Computed values

compound	system	method	remark	IR intensity per cell from the dynamic dipole normal to the surface [km/mol]
alpha-cristobalite SiO2 (101) surface carrying 4.9 × 10¹⁴ single silanols/cm²	band of the Si-O stretch of O bonded to Hf and Si (mixed with the Hf-O stretch of O bonded to Hf and Si; one mode per cell) at the reacting site after the step O-H* + HfI4 → O-HfI3* + HI, cell covering 1.6 square nanometres	rev-vdW-DF2	not checked against measurements; the product may have lower forms	420